| formula | symmetry | method | result |
|---|---|---|---|
| Zr₃SiSe | Cmcm | HSE12 | calculated energy gap 0.00 eV |
| yttrium hafnium phosphide (Y₂HfP₃) | P3̄m1 | HSE | volume 20.8 Å^3/atom |
| scandium zirconium nitride (ScZr₂N₃) | P3̄m1 | GGA-PBEsol | volume 11.6 Å^3/atom |
| CsRbK2ZnSb2 | R3m | DFT-LDA | volume 43.4 Å^3/atom |